The reaction Ru(dmbd)(CO)3 → Ru(dmbd)(CO)2* + CO (Ru(dmbd)(CO)3 = tricarbonyl(2,3-dimethylbutadiene)ruthenium) at a full inhibitor layer of bis(dimethylamino)dimethylsilane (bound by SiMe2(NMe2)2 + H* → SiC4H12N* + C2H7N; 2.1 per nm²) on amorphous SiO2 with 4.1×10¹⁴ OH/cm² (simulation cell cross-section 1.45 nm²) was studied in optB88-vdW//r2SCAN+rVV10 (remark: not checked against measurements; one patch of a glass that a learned potential made; the slab has a lower form), where its transition-state energy (relative to the separated reactants) equals 1.19 eV, its activation barrier (from the adsorbed state) equals 2.20 eV, its reaction energy (from the separated reactants to the adsorbed products) equals 0.98 eV and its reaction energy (from the separated reactants to the separated products) equals 1.19 eV.